First-principles data

* ScInW2O8 in P-3m1: PBEsol calculated smallest direct gap 3.297 eV
* ScInN$_{2}$ in Pmm2, No. 25: HSE06 calculated smallest direct gap 2.579 eV
* Mg$_{2}$Ge$_{2}$P$_{3}$Sb in C2, No. 5: HISS+SOC calculated smallest direct gap 1.859 eV, direction-averaged hole mass m$_{h}$ (harmonic mean) 0.277 mₑ
* FrLuTe$_{2}$ in P6$_{3}$/mmc, No. 194: r2SCANh calculated smallest direct gap 2.501 eV
* In$_{3}$Ga$_{2}$P$_{2}$Sb$_{3}$ in C2, No. 5, -1.6% (010) biaxial strain: HISS calculated smallest direct gap 1.363 eV, strain energy E$_{s}$ 4.538 meV atom⁻¹, average in-plane stress (σ$_{xx}$ + σ$_{yy}$)/2 (tensile > 0) -1.655 GPa
* Cd$_{4}$SnSe$_{5}$ in Imm2, No. 44: HSE06 calculated smallest direct gap 1.883 eV
* MgCd$_{2}$S$_{3}$ in P$\bar{3}$m1, No. 164: r2SCANh calculated smallest direct gap 2.608 eV
* CdI2-type nickel dioxide, under uniaxial strain of -0.75% in the [1$\bar{1}$00] direction: optPBE-vdW calculated smallest direct gap 1.012 eV